First-principles data

gas-phase reaction Ir[MeC(NMe)2](CO)2 + OH → Ir(CH3NC(CH3)NCH2)(CO)2 + H2O, Me-amd: N,N'-dimethylacetamidinate | r2SCAN-D4//ωB97X-D3(BJ) (remark: the same calculation in ωB97M-V missed its lab check on transition metals' reaction enthalpies) | H(products) − H(reactants) at 298 K -131.6 kJ mol⁻¹
gas-phase protolysis TaHCp2(OH)2 + H2O → TaCp2(OH)3 + H2 | PBE0-D3(BJ)//ωB97X-D3(BJ) (remark: the same calculation in ωB97M-V missed its lab check on transition metals' reaction enthalpies) | H(products) − H(reactants) at 298 K -46.1 kJ mol⁻¹